{"compound": "TlAlO3", "space_group": "P6_3/mmc, No. 194", "system": "temperature: 300, bands: hse06, carriers: electrons, doping: 19", "method": "phonons at Γ and the response to a field (r²SCAN)", "static dielectric constant used in AMSET": 11.8, "effective polar optical phonon energy [meV]": 68}